PBEsol run on Pt2Al [Pnma] finished: average DOS within approximately ±0.4 eV of the Fermi level = 0.364 states/eV per atom
HSE06 run on YZr2Ga9 [P4/mmm] (remark: doubtful) finished: average DOS within approximately ±0.4 eV of the Fermi level = 0.331 states/eV per atom
r2SCAN run on Nb3Ir [Pm-3n], silicon-on-iridium substitution, 1 in 8 finished: average DOS within approximately ±0.4 eV of the Fermi level = 0.679 states/eV per atom
HISS run on AlB2-type CrB2 [P6/mmm], phosphorus-on-boron substitution, 12.5% P finished: average DOS within approximately ±0.4 eV of the Fermi level = 0.215 states/eV per atom, spin polarization near the Fermi level = 38.23 %, total magnetization of the cell = 11.07 μB, largest atomic spin magnetic moment = 2.920 μB
r2SCAN run on TiIrSi [Pnma], lithium-on-titanium substitution, 1 in 8 finished: average DOS within approximately ±0.4 eV of the Fermi level = 0.558 states/eV per atom
HSE12s run on TaNbSn2S4Se4 [P-1] finished: average DOS within approximately ±0.4 eV of the Fermi level = 0.297 states/eV per atom
rMS-RPBEl run on RhPdIn2 [P4/mmm], cadmium-on-indium substitution, 1 in 16 finished: average DOS within approximately ±0.4 eV of the Fermi level = 0.406 states/eV per atom
EV93 run on La2Rh2Pd4B [P4/mmm], neutral palladium vacancy defect (13-fold site), 36-atom cell finished: average DOS within approximately ±0.4 eV of the Fermi level = 0.212 states/eV per atom
r²SCAN+SOC run on ScCu3Ga2 [P63/mmc] finished: average DOS within approximately ±0.4 eV of the Fermi level = 0.345 states/eV per atom
PBEsol run on CaNbPd6 [P4/mmm] (remark: doubtful) finished: average DOS within approximately ±0.4 eV of the Fermi level = 0.501 states/eV per atom
HSE06 run on Ti9InPd17 [I4mm] finished: average DOS within approximately ±0.4 eV of the Fermi level = 0.372 states/eV per atom
HSE06+D3(BJ) run on Sn4S3SeTe4 [P3m1], neutral tin vacancy defect (site 1 of 4), 36-atom cell finished: average DOS within approximately ±0.4 eV of the Fermi level = 0.170 states/eV per atom
r2SCAN run on CoAl3 [P63/mmc] finished: average DOS within approximately ±0.4 eV of the Fermi level = 0.200 states/eV per atom
HSE06 run on Sr5Ge2Si [I4/mcm] finished: average DOS within approximately ±0.4 eV of the Fermi level = 0.343 states/eV per atom
r²SCAN+SOC run on Sc6PtSn2 [P31m], neutral platinum self-interstitial, 27-atom cell finished: average DOS within approximately ±0.4 eV of the Fermi level = 0.979 states/eV per atom
PBEsol run on Sc4PdIn3 [P4/mmm], tungsten-on-scandium substitution (12-fold site), 6.25% W finished: average DOS within approximately ±0.4 eV of the Fermi level = 0.820 states/eV per atom
PBEsol run on Ti3Al [Pm-3n], Cd substituting for Al, 1 in 8 finished: average DOS within approximately ±0.4 eV of the Fermi level = 1.374 states/eV per atom
rMS-RPBEl run on Pt2In3 [P-3m1], yttrium-on-indium substitution (11-fold site), 1 in 18 finished: average DOS within approximately ±0.4 eV of the Fermi level = 0.252 states/eV per atom
HSE06 run on CaPt2Ga2 [P4/nmm], neutral Ca vacancy, 30-atom cell finished: average DOS within approximately ±0.4 eV of the Fermi level = 0.344 states/eV per atom
HSE06 run on Ti2Ta4Nb [P-1], neutral Ta-on-Ti antisite, 35-atom cell finished: average DOS within approximately ±0.4 eV of the Fermi level = 1.036 states/eV per atom
HISS run on W5Si3 [C2/c], bismuth-on-tungsten substitution (15-fold site), 1 in 20 finished: average DOS within approximately ±0.4 eV of the Fermi level = 0.392 states/eV per atom
optB88-vdW run on InGa3AsSb3 [R3m], neutral indium on the antimony site (next to 3 Ga and 1 In), 32-atom cell finished: average DOS within approximately ±0.4 eV of the Fermi level = 0.176 states/eV per atom
WC run on TiNbMo2Al12 [I4/mmm] finished: average DOS within approximately ±0.4 eV of the Fermi level = 0.390 states/eV per atom
PBEsol run on Pd13Tl9 [P-3m1], neutral palladium self-interstitial, 44-atom cell finished: average DOS within approximately ±0.4 eV of the Fermi level = 0.369 states/eV per atom